InGa2AlAs4 in Pmm2, neutral Ga vacancy (site 3 of 3), 32-atom cell, from the pure elements
functional: r2SCAN+D3(BJ)-ATM
formation energy: 3.83 eV

ordered In0.125Ga0.75Al0.125P in #1, neutral P vacancy defect (site 6 of 8), 32-atom host supercell, chemical potentials taken from the elemental phases
functional: PBEsol
formation energy: 1.89 eV

PtMo2Ti3 in #123, neutral antisite Pt on the Mo sublattice, 24-atom host supercell, chemical potentials taken from the elemental phases
functional: HSE06
remark: doubtful: it includes the strain energy of another functional's geometry
formation energy: -3.08 eV

AgCa2 in #62, neutral antisite Ca on the Ag sublattice, 24-atom supercell, Ca-rich conditions
functional: HSE06
remark: doubtful: it includes the strain energy of another functional's geometry
formation energy: 1.20 eV